| formula | space group | theory | remark | InScO3–AlScO3 mixing energy (R32 endmembers as reference) [meV per atom] |
|---|---|---|---|---|
| AlInSc2O6 | R3, No. 146 | HSEsol | doubtful: it includes the strain energy of another functional's geometry | -7.146 |